Q: What does HSE06 give for the (10-10) facet of Mg₃La₃Pd₂In (space group P-62m) (slab thickness = 13.0 Å)?
A: The work function is 2.78 eV.

Task: estimate the r2SCAN result for the (10-10) facet of Mg₃Sc₃CuGe₂ (space group P-62m) (slab thickness = 18.1 Å).
Answer: work function 3.27 eV

Task: estimate the r2SCAN result for the (110) facet of Ag₅Cu₄ (space group I4/mmm) (slab thickness = 8.0 Å).
Answer: work function 4.37 eV

Q: What does PBEsol give for a (0001) slab of TaRh₃ (roughly 11 angstroms thick)?
A: The work function is 5.04 eV.

Task: estimate the HSE06 result for a (100) slab of PdGa₃ (ca. 8 Å thick, outermost gallium exchanged for silicon).
Answer: work function 4.67 eV

Q: What does r2SCAN give for the (010) facet of Ni₂CuAl₄ (space group Amm2) (slab thickness = 5.5 Å) (remark: doubtful: the cells may differ in a second way, such as a distortion that only some of them made, so their differences needn't come from the stated change)?
A: The work function is 4.19 eV.

Q: What does LDA give for the (100) surface of LaCuZnGa2 (space group I-4m2) (8.5 Å film)?
A: The work function is 3.84 eV.

Q: What does r2SCAN+SOC give for the (110) facet of W₅Ag₂ (space group C2/m) (slab thickness = 8.7 Å)?
A: The work function is 4.58 eV.

Task: estimate the r2SCAN result for the (100) surface of Hf2TiCrN4 (space group I-4m2) (10.9 Å film) (remark: doubtful).
Answer: work function 2.66 eV

Q: What does LDA give for the (0001) facet of Fe₇Co₂ (space group P-3m1) (slab thickness = 21.8 Å)?
A: The work function is 4.29 eV.

Task: estimate the LDA result for the (100) facet of YScSb (space group P4/nmm) (slab thickness = 8.6 Å).
Answer: work function 3.66 eV

Task: estimate the r2SCAN result for a (100) slab of SrMgPd (roughly 8 angstroms thick).
Answer: work function 3.60 eV

Q: What does TASK give for an isolated sheet of TiMoReS₆?
A: The work function is 5.48 eV.

Task: estimate the HISS result for a (010) slab of Sc₃Ta₂NbC₆ (~14 Å slab cut parallel to {11-20} of the hexagonal parent structure, with Zr occupying the outermost Sc sites).
Answer: work function 3.87 eV

Task: estimate the r2SCAN result for a (110) slab of CoGaGe (around 10 Å in thickness, indices relative to the ordered structure's axes, outermost Co exchanged for Ni).
Answer: work function 4.77 eV

Task: estimate the PBEsol result for the (110) facet of Sc₃RuAg₂ (space group P4/mmm) (slab thickness = 4.6 Å).
Answer: work function 3.58 eV